At the r²SCAN+rVV10 level, BaCuGa (space group P-1) shows a g(E_F) of 0.51 per eV per atom.
According to DFT-HSE06, LuOBr (space group P4/nmm) has a calculated minimum direct energy gap of 5.50 eV, a calculated fundamental gap including spin–orbit effects of 5.37 eV and a calculated smallest direct gap including spin–orbit coupling (SOC) of 5.37 eV.
At the DFT-r2SCAN level, Ra2CdNpO6 (space group Fm-3m) shows a magnitude of the Np spin magnetic moment with spin-orbit coupling of 0.95 μ_B.
At the DFT-r2SCAN level, SrMgAu11 (space group C2/m) shows a reflectance at 450 nm of 49 %, a reflectance at 550 nm of 70 %, a reflectance at 633 nm of 74 % and a reflectance at 650 nm of 75 %.
According to DFT-r2SCAN, Bi₃O₁₄Ru₄Sr (space group C2, #5) has a 4d-projected local density of states at the Fermi level per eV per strontium atom of 0.009, a 6s-projected local density of states at the Fermi level per eV per bismuth atom of 0.018, a 6p-projected local density of states at the Fermi level per eV per bismuth atom of 0.097, a 4d-projected local density of states at the Fermi level per eV per ruthenium atom of 0.79 and a 2p-projected local density of states at the Fermi level per eV per oxygen atom of 0.077.
At the DFT-r2SCAN level, IrO₄Sr₂ (space group I4/mmm, #139) shows an interband part of Im ε(ω) at a photon energy of 0.5 eV of 0.61, an interband part of Im ε(ω) at a photon energy of 0.75 eV of 0.21, an interband part of Im ε(ω) at a photon energy of 1 eV of 0.07, an interband part of Im ε(ω) at a photon energy of 1.25 eV of 0.02, an interband part of Im ε(ω) at a photon energy of 1.5 eV of 0.04 and an interband part of Im ε(ω) at a photon energy of 2 eV of 0.16.
According to r²SCAN+U, Cu₃Fe₄O₁₂Yb (space group Im3̄, #204) has a magnitude of the Yb spin magnetic moment with spin-orbit coupling of 0.76 μ_B and a magnitude of the Fe spin magnetic moment with spin-orbit coupling of 3.89 μ_B.
According to DFT-r2SCAN, Cr₂K₂NpS₆ (space group C2/m, #12) has a valence band effective density of states N_v at room temperature of 5.5e+20 cm^-3, a ΔE to next VB (same spin) of 0.05 eV and an energy separation between the spin-up and spin-down valence-band maxima of 0.62 eV.